Calculated properties

crystal, symmetry, method, remark, result
tetragonal MgGeN2, I-42d, r2SCAN, -, directionally averaged hole effective mass (harmonic mean) 0.591 m₀
tetragonal HgBa2Te2F2, P-4m2, PBEsol, -, directionally averaged hole effective mass (harmonic mean) 0.502 m₀; Voigt–Reuss–Hill shear modulus 19.63 GPa; Hill-averaged Young's modulus 51.00 GPa; C11 81.33 GPa; C12 25.22 GPa
cubic ordered Sr0.75Ca0.25Cl2, Pm-3m, PBEsol+D3, -, directionally averaged hole effective mass (harmonic mean) 1.012 m₀
tetragonal Mg2K3F7, I4/mmm, PBEsol, -, directionally averaged hole effective mass (harmonic mean) 3.404 m₀; Voigt–Reuss–Hill shear modulus 32.49 GPa; Hill-averaged Young's modulus 81.87 GPa; C11 113.0 GPa; C12 29.59 GPa
monoclinic Ga2InAlO6, Cm, r²SCAN+D3(BJ), doubtful, directionally averaged hole effective mass (harmonic mean) 1.547 m₀
tetragonal LuSi2NbO8, I-4m2, PBEsol, -, directionally averaged hole effective mass (harmonic mean) 6.018 m₀; Voigt–Reuss–Hill shear modulus 99.69 GPa; Hill-averaged Young's modulus 258.9 GPa; C11 400.4 GPa; C12 63.42 GPa
triclinic In2Al3P4Sb, P1, rev-vdW-DF2, -, directionally averaged hole effective mass (harmonic mean) 0.247 m₀
tetragonal ordered CdS0.4Te0.6, I-4m2, LDA, -, directionally averaged hole effective mass (harmonic mean) 0.146 m₀
tetragonal GaMg2NaO4, I-42m, r2SCAN, doubtful, directionally averaged hole effective mass (harmonic mean) 6.952 m₀
BaSrAg2Se3, Cm, r2SCAN, -, directionally averaged hole effective mass (harmonic mean) 0.478 m₀; mixing energy relative to Ba2Ag2Se3 and Sr2Ag2Se3 in the C2/m structure 8.739 meV atom⁻¹
Sr2HfTe4, Pbam, PBEsol, doubtful: the gap is so narrow that the bands may be inverted, directionally averaged hole effective mass (harmonic mean) 0.311 m₀
tetragonal MgCsRbCl4, I4mm, HSE06, doubtful, directionally averaged hole effective mass (harmonic mean) 2.882 m₀
rhombohedral FeY2KO6, R-3, PBEsol, doubtful, directionally averaged hole effective mass (harmonic mean) 6.200 m₀
rhombohedral IrYH6, R-3m, LDA, -, directionally averaged hole effective mass (harmonic mean) 0.247 m₀; Voigt–Reuss–Hill shear modulus 56.27 GPa; Hill-averaged Young's modulus 140.9 GPa; C11 190.6 GPa; C12 51.11 GPa
TlCd2BO3BrCl, R3, PBEsol, doubtful, directionally averaged hole effective mass (harmonic mean) 2.921 m₀
tetragonal Bi2Ca5O2, P4/mmm, r2SCAN, -, directionally averaged hole effective mass (harmonic mean) 0.222 m₀; maximum zone-centre vibrational frequency of the computational cell 435.5 1/cm
rhombohedral TlCaSCl, R3m, r²SCAN+rVV10, -, directionally averaged hole effective mass (harmonic mean) 0.704 m₀
ScGaAl3N5, Imm2, revTPSS, -, directionally averaged hole effective mass (harmonic mean) 1.000 m₀
monoclinic ordered AlP0.6As0.4, C2, r2SCAN, -, directionally averaged hole effective mass (harmonic mean) 0.329 m₀
rhombohedral Zn2Cd2Se3Te, R3m, PBEsol, -, directionally averaged hole effective mass (harmonic mean) 0.167 m₀; Voigt–Reuss–Hill shear modulus 19.56 GPa; Hill-averaged Young's modulus 52.33 GPa; C11 83.72 GPa; C12 39.35 GPa
orthorhombic BiAl5As2Se3, Pmm2, HSE12s+SOC, -, directionally averaged hole effective mass (harmonic mean) 0.262 m₀; mixing energy relative to Al5As3Se3 and Al5Bi3Se3 in the Pmm2 structure 19.13 meV atom⁻¹
rhombohedral MgBaSe2O6, R-3, r2SCAN, -, directionally averaged hole effective mass (harmonic mean) 3.494 m₀
NaLi3Be2Te4, Cm, HISS, -, directionally averaged hole effective mass (harmonic mean) 0.444 m₀; maximum zone-centre vibrational frequency of the computational cell 464.2 1/cm
tetragonal KHI2, I4/mcm, r2SCAN, -, directionally averaged hole effective mass (harmonic mean) 0.792 m₀
monoclinic VZnAgS2O2, C2, r2SCAN, -, directionally averaged hole effective mass (harmonic mean) 0.771 m₀; Voigt–Reuss–Hill shear modulus 14.40 GPa; Hill-averaged Young's modulus 36.98 GPa; maximum zone-centre vibrational frequency of the computational cell 834.9 1/cm; mixing energy relative to AgZnVO4 and AgZnVS4 in the I-4 structure -10.89 meV atom⁻¹; Poisson's ratio (Voigt–Reuss–Hill average) 0.284
trigonal Cu2YLaO4, P-3m1, AM05, doubtful, directionally averaged hole effective mass (harmonic mean) 2.247 m₀
trigonal Nb2Li2Se3Te, P3m1, MS2, -, directionally averaged hole effective mass (harmonic mean) 0.727 m₀
trigonal GaKO2, P-3m1, mBJ, doubtful, directionally averaged hole effective mass (harmonic mean) 1.678 m₀
orthorhombic Au2RbCsO4, Amm2, LDA, -, directionally averaged hole effective mass (harmonic mean) 2.058 m₀
cubic PbSrBa, F-43m, r2SCAN, -, directionally averaged hole effective mass (harmonic mean) 0.565 m₀; Voigt–Reuss–Hill shear modulus 12.45 GPa; Hill-averaged Young's modulus 31.56 GPa; C11 46.62 GPa; C12 10.59 GPa
tetragonal LaAs2O4Br, P4/mmm, LDA, -, directionally averaged hole effective mass (harmonic mean) 0.886 m₀
tetragonal AuCs3I2, I4/mmm, LDA, -, directionally averaged hole effective mass (harmonic mean) 0.897 m₀; Voigt–Reuss–Hill shear modulus 5.21 GPa; Hill-averaged Young's modulus 13.78 GPa; C11 20.06 GPa; C12 16.52 GPa